Computed values

NaCaLuH6 [P-6] was studied in HSE (remark: doubtful), where its electron effective mass equals 1.02 m_e.